Q: What does r2SCAN with HSE06 band edges give for O(As) in CdGeAsP (Cc) (in the growth that favours it most) (remark: further charges may be stable)?
A: The defect formation enthalpy with the Fermi energy at midgap is 2.09 eV.

Q: What does r2SCAN give for NbCoAs(210) surface (Pnma) (As termination above Nb)?
A: The outward shift δz of outer As atoms with respect to mid-slab is 0.10 Å.

Task: estimate the HSE06 result for H(i) migration in GaSb (zinc-blende, singly negative).
Answer: migration energy E_m for 3D transport 0.95 eV

Task: estimate the r2SCAN with HSE06 band edges result for H(i) in scheelite-type CaSeO4.
Answer: number of singly occupied orbitals in the +1 charge state 0.00, number of singly occupied orbitals in the 0 charge state 1 and number of singly occupied orbitals in the -1 charge state 0.00